Computed values

ωB97M-V/SMD//B3LYP-D4 predicts that the intermediate in the aqueous cleavage of the Ga-N bond of Ga(NH2)2(NH3)-NHGa(NH2)2(NH3) (a cluster model of GaN) by H2O2 (keeping its O-O bond) (3 further explicit waters, etchant at 1 mol/L, a path on which the metal first binds the new group; at this point: with the bond whole and a new group other than water on the metal) has a Wiberg bond order (WBO) of the gallium–nitrogen bond to the leaving group of 0.47, an IAO-derived charge of the gallium center of 1.16 e and an IAO partial charge of the leaving nitrogen atom of -0.91 e.